Computed values

tetragonal WRuNi₂ (space group #123)
functional: HISS
bulk modulus B: 312 GPa

cubic LiYPdSi (space group #216)
functional: hybrid DFT (HSE06)
remark: without LO-TO splitting
highest Γ-point phonon frequency: 356 cm-1

tetragonal B₇NP₆ (space group #119), -3.6% [001] uniaxial strain, lateral dimensions fixed
functional: PET-MAD-S 1.6 (machine-learned potential)
total energy per atom referenced to zero strain: 16.80 meV per atom
stress along the uniaxial loading direction (positive for tension): -13.85 GPa

tetragonal PtCu₄ (space group #87)
functional: DFT (PBEsol)
bulk modulus B: 191 GPa